Li6S2Se [I4/mmm], (101) surface, 7.9 Å film
functional: r2SCAN
conduction band minimum below the vacuum level: 1.30 eV

monoclinic Mg2Cd2S3Se (010) surface [Cm], film 8.2 angstroms in thickness
functional: PET-OMat-S (machine-learned potential)
surface energy: 0.37 J/m²